First-principles data

When a neutral As atom on P's site in H-passivated GaP(001) with a 2×2 reconstruction (each dimer carrying one hydrogen atom, supercell area 1.18 nm²) is calculated with HSE06-D3(BJ)//r2SCAN+rVV10 (remark: r2SCAN+rVV10 missed its lab check), the segregation energy from the ninth atomic layer to the top atomic layer (a covered site) (negative if favourable) is 0.14 eV, the segregation energy from the ninth atomic layer to the top atomic layer (a threefold site next to one anion) (negative if favourable) is -0.25 eV, the segregation energy from the ninth atomic layer to the third atomic layer (negative if favourable) is -0.17 eV, the segregation energy from the ninth atomic layer to the fifth atomic layer (negative if favourable) is -0.01 eV and the segregation energy from the ninth atomic layer to the seventh atomic layer (negative if favourable) is -0.04 eV.

When a neutral Bi atom on P's site in H-passivated InP(001) with a 2×2 reconstruction (each dimer carrying one hydrogen atom, supercell area 1.39 nm²) is calculated with rev-vdW-DF2//r2SCAN+rVV10 (remark: r2SCAN+rVV10 missed its lab check), the segregation energy from the ninth atomic layer to the top atomic layer (a covered site) (negative if favourable) is -0.05 eV, the segregation energy from the ninth atomic layer to the top atomic layer (a threefold site next to one anion) (negative if favourable) is -1.14 eV, the segregation energy from the ninth atomic layer to the third atomic layer (negative if favourable) is -0.57 eV, the segregation energy from the ninth atomic layer to the fifth atomic layer (negative if favourable) is -0.06 eV and the segregation energy from the ninth atomic layer to the seventh atomic layer (negative if favourable) is -0.11 eV.

We ran RPBE//r2SCAN+rVV10 on a neutral Te atom on P's site in H-passivated InP(001) with a 2×2 reconstruction (each dimer carrying one hydrogen atom, supercell area 1.39 nm²) (remark: r2SCAN+rVV10 missed its lab check; includes a rearrangement of the surface) and found that its segregation energy from the ninth atomic layer to the top atomic layer (a covered site) (negative if favourable) is 0.10 eV.